{"formula": "α-HAlO2 (010)", "case": "5.7 Å thin film", "xc": "SevenNet-0 (machine-learned potential)", "surface energy [J/m²]": 1.34, "measured": "HAlO2 (boehmite, Cmcm): mean surface energy 0.5 J/m² (surface enthalpy)"}
{"formula": "PtSeTe", "sg": "P3m1", "case": "(11-20) surface, 7.8 Å film", "xc": "GGA-PBE", "electronic density of states near the Fermi level (within about 0.2 eV) [states/eV per atom]": 0.669}
{"formula": "Zn2Hg2S3Se", "sg": "Pmm2", "xc": "GGA-PBE", "volume [Å^3/atom]": 24.2}
{"formula": "Ag (311)", "case": "12.5 Å thin film", "xc": "RPBE+D3", "work function Φ [eV]": 4.05, "measured": "Ag (fcc, Fm-3m): work function 4.3 eV"}